Calculated properties

1. Ir (space group Fm-3m, No. 225), brittle cleavage along a (111) sheet of Be solutes occupying Ir lattice sites, 3.91 Be atoms/nm² (1 per 4 primitive surface cells), charge-neutral supercell, cleaved between atomic layers 2.22 Å apart: r²SCAN+rVV10 on r²SCAN geometries (remark: not checked against measurements) change in rigid work of separation per Be atom relative to the pure crystal 0.16 eV, maximum traction under rigid separation (estimated at the r2SCAN peak-traction opening) 44.4 GPa, relative shift of the maximum traction from the pure-crystal value, estimated at the opening of maximum traction in r2SCAN -1.5 %